Simulation summary

Q: What does r2SCAN give for an In atom (bonded to 5 O; to 6 O without the defect; 2.52 Å from the defect) at an O vacancy holding one H (charge -1; as H on metal; the missing O was bonded to 3 In and 1 Ga; nearest metals In at 2.1 Å, Ga at 2.2 Å, In at 2.5 Å, In at 2.7 Å and In at 3.7 Å) in indium gallium oxide (amorphous, 3 In per 1 Ga) (remark: such values missed their lab check, which had only other elements; a learned potential made the glass; it may ionize in a larger cell; metals trap two of the electrons, and in HSE06 such forms are almost never as stable as charge +1)?
A: The ¹¹⁵In NQCC (C_Q) is -283 MHz and the asymmetry η<sub>Q</sub> of the quadrupole coupling tensor is 0.79.